DFT results

compound  system  theory  remark  result
step in which adsorbed CH3CNCH3 and adsorbed O react to give adsorbed CH3NCCH2 and adsorbed OH on Ru(10-11)  -  r²SCAN+rVV10//rev-vdW-DF2  not checked against measurements  reaction energy with each species adsorbed separately 0.20 eV
elementary step *Al(CH3)2 + *MoOCl4 → *Al(CH3)2Cl + *MoOCl3 on the Mo(110) surface  -  rev-vdW-DF2  this method puts whole depositions too far uphill  reaction energy with each species adsorbed separately -0.63 eV
SiO2 (amorphous, dried, strained exposed Si, 1.4 free OH/nm²)  reaction O-H* + B2H6 → O-B2H5* + H2, 1.45 nm² cell  ωB97M-V//r²SCAN+rVV10  not checked against measurements; one patch of a glass that a learned potential made; other bonds change too; the slab has a lower form  energy of the separated products relative to the separated reactants -0.56 eV
SiH2I2* ⟶ SiH2I* + I* at the Ni-terminated (100) facet of δ-phase Ni2Si (lattice constants b < a < c)  -  r²SCAN+rVV10//rev-vdW-DF2  not checked against measurements; an adsorbate has partly split; a pose with a barely broken bond is lower  reaction energy with each species adsorbed separately -1.24 eV